DFT results

Within WC, CuLi2O2 (space group C2/c) (-1.5% uniaxial deformation along [100]) is found to have a calculated band gap of 0.0 eV.
CoFe (space group Cm) (+0.8% uniaxial strain along [100]) was studied in DFT (PBEsol), where its calculated band gap equals 0.0 eV. When unstrained CoFe (phase not stated) is measured, the band gap is 0 eV (metallic, no gap).
Within vdW-DF, Sn2Si (space group Imma) (-0.5% uniaxial strain along [010]) is found to have a calculated band gap of 0.0 eV.
Within DFT (PBEsol), Ca3BaS (space group Pm-3m) is found to have a calculated band gap of 0.0 eV.
orthorhombic GeS (space group Pnma) was studied in GW (G0W0 from PBE) (remark: doubtful: the k-points may have missed a band edge, or a crossing of bands), where its calculated band gap equals 1.4 eV. Experimentally, it has a band gap of 1.65 eV (orthorhombic, direct).
TaNb2N3 (space group Pmn21) (+1.6% biaxial strain in the (001) plane) was studied in revTPSS, where its calculated band gap equals 0.0 eV.
Within revTPSS, CoNi (space group R-3m) is found to have a calculated band gap of 0.0 eV.
ordered Cs0.5Na0.5PbCl3 (space group P4/mmm) was studied in HSE06@PBE, where its calculated band gap equals 2.5 eV.